1. W₃MoO₁₂ (No. 75), (001)-plane biaxial strain: -1%: PET-OMAD-S (machine-learned potential) E(ε) − E(0) 1.259 meV per atom, average in-plane stress (tensile positive) -1.544 GPa
2. CuGaSTe (No. 160), uniaxial strain ε = +2% along [0001]: PET-MAD-S 1.6 (machine-learned potential) E(ε) − E(0) 2.473 meV per atom, axial stress under uniaxial loading (tensile positive) 1.669 GPa
3. Al₃GaN₄ (No. 221), (001)-plane biaxial strain: +0.75%: GGA-PBEsol E(ε) − E(0) 1.276 meV per atom, average in-plane stress (tensile positive) 3.249 GPa
4. WMo₃S₈ (No. 8), uniaxial strain ε = +1% along [010]: PBE+D3(BJ) E(ε) − E(0) 1.102 meV per atom, axial stress under uniaxial loading (tensile positive) 2.131 GPa
5. TiTa (No. 65), uniaxial strain ε = +3% along [100]: EAM (force field) E(ε) − E(0) 3.503 meV per atom, axial stress under uniaxial loading (tensile positive) 2.195 GPa
6. h-BN (No. 194), uniaxial strain ε = -1.5% along [11̄00]: r²SCAN+rVV10 E(ε) − E(0) 5.705 meV per atom, axial stress under uniaxial loading (tensile positive) -13.55 GPa
7. Sr2ZnMoO6 (Fm-3m), -2% biaxial strain in the (110) plane: GGA-PBE E(ε) − E(0) 8.354 meV per atom, average in-plane stress (tensile positive) -5.134 GPa
8. Ta₃VO₁₀ (No. 6), under uniaxial strain of +2% in the [100] direction, other dimensions fixed: GGA-PBE E(ε) − E(0) 3.359 meV per atom, axial stress under uniaxial loading (tensile positive) 4.001 GPa